Computed values

When BiGaMg in #216 is calculated with AM05+SOC, the calculated band gap is 0.00 eV.